r2SCAN+rVV10 gives polar orthorhombic (Pca21) Hf0.5Zr0.5O2 with La on 12.5% of the cation sites, Ti on 6.25% of the cation sites and compensating vacancies on 3.12% of the O sites (stress-free, one quasi-random Hf13Zr13La4Ti2O62 cell, single domain, axis 1 the long one and 3 along the polarization as counted from fluorite) an elastic stiffness coefficient C33, clamped-ion contribution of 414 GPa.